Calculated properties

Within RPBE, SnSi5C6 in P3m1 is found to have a calculated maximum bandgap in the neighbourhood of the Fermi energy of 0.758 eV and a calculated E_gap (HOMO-LUMO) of 0.758 eV.